compound, space group, theory, formation enthalpy [eV per atom], measured
CrV3, Immm, r²SCAN, 0.0, -
Al3AuLa2Pd4, P-4m2, r²SCAN, -0.8, -
Ca2K2PSb, P4mm, r2SCAN+rVV10, -1.0, -
Cl6GeMnSn, P-31c, r2SCAN+U+rVV10, -1.2, -
C6H16Ag2Br4N2, P21/c, r2SCAN+rVV10, -0.3, -
Hf3Rh4In, R-3m, r²SCAN, -0.9, -
h-BN-type zinc oxide, P63/mmc, r²SCAN, -1.6, "ZnO (hexagonal, P63mc): formation enthalpy = -351 kJ/mol (298 K)"
CsTlIBr, R3m, r2SCAN+rVV10, -1.3, -
Pd4Sb3ScSr2, P-4m2, r²SCAN, -0.9, -
Ge4Pd3SiSr2, P-4m2, r²SCAN, -0.6, -
CaLaMg6, Amm2, r²SCAN, -0.1, -
BLaMoO6, P21, r²SCAN, -2.8, -
Co2La3Y2, C2/m, r²SCAN, 0.0, -
AuPd2Pt3, C2/m, r²SCAN, 0.0, -
C22H46N6S2, P-1, r2SCAN+rVV10, -0.2, -
Cu2O19Rb2Si8, P21/m, r2SCAN+U, -2.7, -